With DFT (LDA), we obtain for the (101̄0) face of Mg₃Y₃AuCu₂ in P6̄2m (film thickness 19.2 Å) (remark: doubtful: it includes the strain energy of another functional's geometry) a surface energy of 1.28 J/m².
With SevenNet-l3i5+D3(BJ) (machine-learned potential), we obtain for selenium substituting for phosphorus (Se_P) (site 3 of 10) in BaSi₇P₁₀ in P1 (substituted fraction x = 1/20) a substitution energy of -0.18 eV.
With r2SCAN+rVV10, we obtain for Ti₂Ni₃Si₄ in Cmce a volume of 12.3 Å³ per atom.
With r2SCAN+D3(BJ)-ATM+SOC, we obtain for AgAl in P2₁/m a computed band gap of 0.00 eV.